Computed values

Formula & System & Theory & Remark & Result \\
\hline
SiGe (space group F-43m) doped with 3.7×10²⁰ cm⁻³ Se occupying 1.56% of the Ge sublattice & ordered alloy, periodically repeated neutral dopants, lattice constants fixed at the undoped r2SCAN values, no SOC & TASK on r²SCAN geometries & not checked against measurements; its carriers are neither clearly free nor bound & computed mean in-gap impurity-band position ⟨E$_{IB}$⟩ − E$_{VBM}$ 0.93 eV; computed lowest energy of the dopant-induced band in the gap, referenced to the top of the valence band 0.57 eV; computed top of the impurity band in the band gap, measured from the valence band maximum 1.04 eV; occupied fraction of the impurity-derived gap states 98 %; Se character of the in-gap impurity band 14 %; combined contribution of the sites adjacent to the Se dopant to the in-gap defect band 37 % \\
As-doped InGaZnO$_{4}$ (R3m, 11.1% of In sites substituted, 1.4×10²¹ cm⁻³) & gallium and zinc occupying different crystal layers, neutral dopant superlattice, r2SCAN cell parameters of the undoped host, site symmetry m (C$_{s}$), SOC excluded & LAK on r²SCAN geometries & not checked against measurements; another form is close in energy, and other methods may prefer it & computed mean in-gap impurity-band position ⟨E$_{IB}$⟩ − E$_{VBM}$ 0.88 eV; computed lowest energy of the dopant-induced band in the gap, referenced to the top of the valence band 0.64 eV; computed top of the impurity band in the band gap, measured from the valence band maximum 0.93 eV; occupied fraction of the impurity-derived gap states 100 %; As character of the in-gap impurity band 24 %; combined contribution of the sites adjacent to the As dopant to the in-gap defect band 60 % \\